Calculated properties

Within r²SCAN+SOC, Pb4Hg2Se5Te [No. 164] is found to have a formation energy of -0.41 eV/atom.
Within GGA-PBEsol, hexagonal CoNiP is found to have a volume of 10.4 Å³/atom.
Within r²SCAN, Zn3Ag5Al4 [Cm] is found to have a volume of 15.8 Å³/atom.
Within MACE-MPA-0 (machine-learned potential), ScPdAgZn [F-43m] is found to have a volume of 17.2 Å³/atom.